Calculated properties

Calculations on hcp Tc with DFT (r2SCAN) yield a heat of formation of 0.00 eV atom⁻¹.
With r2SCAN+rVV10, we obtain for SnCdCuAgSe₄ in I-4 a heat of formation of -0.40 eV atom⁻¹.